Simulation summary

Sn$_7$Te$_3$S$_{10}$Cl$_8$ (No. 1) by HSE => calculated E$_g$^dir 0.73 eV
BaWS$_4$ (No. 88) by HSE => calculated E$_g$^dir 2.40 eV
Li$_3$Sc$_2$Ni$_2$Zn$_3$Sb$_5$ (No. 44) by HSE => calculated E$_g$^dir 0.54 eV
InSi$_8$P (No. 160) by HSE => calculated E$_g$^dir 1.76 eV, D$_{calc}$ 2.91 g/cm³, decomposition energy (negative if stable) 37 meV per atom
AgIn(SeO$_4$)$_2$ (No. 12) by HSE => calculated E$_g$^dir 3.00 eV
MgGa$_2$Te$_4$ (No. 166) by HSE06+D3 => calculated E$_g$^dir 0.80 eV, D$_{calc}$ 5.50 g/cm³, decomposition energy (negative if stable) 24 meV per atom
Li2SrSiTe4 (P3121) by HSE => calculated E$_g$^dir 2.54 eV
Li$_4$Be$_2$P$_2$Se (No. 164) by HSE06+D3 => calculated E$_g$^dir 3.50 eV, calculated E$_g$^SOC 1.90 eV, D$_{calc}$ 2.56 g/cm³, decomposition energy (negative if stable) 73 meV per atom
Ca6CBi2O (Fm-3m) by r²SCAN => calculated E$_g$^dir 0.81 eV
CuZn$_2$As$_2$O$_6$ (No. 55) by r²SCAN+U => calculated E$_g$^dir 1.77 eV
Li2MgTa2Nb2O8 (P2/m) by r²SCAN => calculated E$_g$^dir 1.89 eV
RaMnO$_3$ (No. 194) by HSE => calculated E$_g$^dir 4.05 eV, D$_{calc}$ 7.60 g/cm³, decomposition energy (negative if stable) -43 meV per atom
Sc$_5$Pt$_2$Au$_3$Sn$_3$Sb$_2$ (No. 44) by HSE => calculated E$_g$^dir 0.63 eV, D$_{calc}$ 9.09 g/cm³, decomposition energy (negative if stable) 12 meV per atom
CdI2-type SiS$_2$ by r²SCAN+rVV10 => calculated E$_g$^dir 2.31 eV
Cs2In2O3 (P213) by HSE => calculated E$_g$^dir 3.65 eV
Ge$_4$Si$_5$O$_{18}$ (No. 5) by HSE => calculated E$_g$^dir 5.96 eV
TiPtSi (No. 216) by r²SCANh => calculated E$_g$^dir 2.65 eV, D$_{calc}$ 8.98 g/cm³, decomposition energy (negative if stable) -137 meV per atom
HgZnGeTe$_4$ (No. 82) by HSE => calculated E$_g$^dir 0.96 eV
MgBe2O3 (Imm2) by HSE => calculated E$_g$^dir 6.88 eV, D$_{calc}$ 3.04 g/cm³, decomposition energy (negative if stable) 128 meV per atom
AgTaO$_3$ (No. 167) by HSE => calculated E$_g$^dir 3.50 eV
NaAg3Ti2Se6 (P31m) by HSE => calculated E$_g$^dir 1.25 eV
Li3Ti4Pd2Pt2In3Sn (Cm) by HSE => calculated E$_g$^dir 1.04 eV
SrBe$_3$O$_4$ (No. 190) by HSE => calculated E$_g$^dir 5.73 eV
BaCeN2 (P63/mmc) by HSE => calculated E$_g$^dir 1.71 eV
InGaSe$_3$ (No. 9) by HSE => calculated E$_g$^dir 1.79 eV
Rb$_3$Cu$_2$ZnF$_9$ (No. 63) by HSE => calculated E$_g$^dir 4.30 eV
LuCdF5 (C2/c) by PBE0 => calculated E$_g$^dir 7.41 eV, D$_{calc}$ 5.38 g/cm³, decomposition energy (negative if stable) 62 meV per atom
K2CuHgSiAs3 (Pm) by HSE => calculated E$_g$^dir 0.73 eV, calculated E$_g$^SOC 0.69 eV
CdZnSb$_4$ (No. 76) by HSE => calculated E$_g$^dir 1.17 eV
BaSe$_2$ (No. 15) by HSE => calculated E$_g$^dir 1.68 eV
Zn2P2O7 (P-1) by HSE => calculated E$_g$^dir 6.43 eV, D$_{calc}$ 4.05 g/cm³, decomposition energy (negative if stable) 21 meV per atom; vs measured: Zn2P2O7 (α, C2/c): density = 4.1 g/cm³ (directly measured density)
GeSi (P-3m1) by HSE => calculated E$_g$^dir 0.74 eV, calculated E$_g$^SOC 0.65 eV, D$_{calc}$ 3.91 g/cm³, decomposition energy (negative if stable) 30 meV per atom; vs measured: Si0.5Ge0.5 (alloy, amorphous): optical gap = 1.45 eV (film, hydrogenated a-Si,Ge:H, about 50 at.% Ge, glow discharge, Tauc plot)